DFT results

With PET-MAD-S 1.6 (machine-learned potential), we obtain for the hafnium germanide Hf$_{2}$Ge (space group I4/mcm) (+1% uniaxial strain along [110], other dimensions held) (remark: without LO-TO splitting) a maximum zone-center phonon frequency (no LO-TO splitting) of 231 cm^-1.
With DFT (PBEsol), we obtain for Cd3Mg2STe4 (space group R3m) a direction-averaged hole mass m$_{h}$ (harmonic mean) of 0.234 m_e, an arithmetic mean of the Voigt and Reuss shear moduli of 13.30 GPa, a modulus of elasticity (Hill average) of 36.04 GPa, a single-crystal elastic constant C11 of 62.44 GPa and a single-crystal elastic constant C12 of 31.74 GPa.
With rVV10, we obtain for Sn2WMoTe8 (space group P3m1) (remark: without LO-TO splitting) a maximum zone-center phonon frequency (no LO-TO splitting) of 259 cm^-1.
With DFT (PBEsol), we obtain for AsGa$_{2}$Al$_{2}$N$_{5}$ (space group R3m) (on the lattice of InGa2Al2N5) a lowest zone-center optical phonon frequency (negative if imaginary) of -80.00 cm^-1.
Calculations on ordered In$_{0.5}$Al$_{0.5}$Cl$_{3}$ (space group C2) (+1% biaxial strain in the (001) plane) with BEEF-vdW yield an atomic volume of 27 Å^3/atom.
With HSE06 hybrid DFT, we obtain for Sc$_{2}$GeS (space group P6$_{3}$/mmc) (remark: without LO-TO splitting) a maximum zone-center phonon frequency (no LO-TO splitting) of 319 cm^-1.
With r2SCAN+D3(BJ), we obtain for ordered CdS$_{0.25}$Se$_{0.75}$ (space group R3m) an atomic volume of 28 Å^3/atom.
With GW (G0W0@r2SCAN), we obtain for ZnCdGeO$_{4}$ (space group Imma) (on the lattice of CdZnSnO4) a calculated band gap E$_{g}$ of 1.6 eV.
Calculations on the Y-Sc-Cu-Ga compound YScCu$_{2}$Ga$_{2}$ (space group P$\bar{3}$m1) (at 3 GPa) with r2SCAN meta-GGA yield a density of electronic states g(E) within roughly 0.2 eV on either side of the Fermi level of 0.378 states/eV per atom.
With r2SCAN meta-GGA, we obtain for BiLu$_{2}$SbO$_{6}$ (space group R3) (+0.5% biaxial strain in the (0001) plane) (remark: doubtful) an atomic volume of 17 Å^3/atom.
With HSE06 hybrid DFT, we obtain for the titanium nickel palladium germanide Ti$_{3}$NiPd$_{2}$Ge$_{3}$ (space group Amm2) a density of electronic states g(E) within roughly 0.2 eV on either side of the Fermi level of 0.297 states/eV per atom.
Calculations on the Ba-Hg-In compound BaHgIn$_{3}$ (space group I$\bar{4}$m2) with HISS yield a density of electronic states g(E) within roughly 0.2 eV on either side of the Fermi level of 0.295 states/eV per atom, an arithmetic mean of the Voigt and Reuss shear moduli of 17.35 GPa, a modulus of elasticity (Hill average) of 45.50 GPa, a single-crystal elastic constant C11 of 60.53 GPa, a single-crystal elastic constant C12 of 18.93 GPa and a single-crystal elastic constant C13 of 34.92 GPa.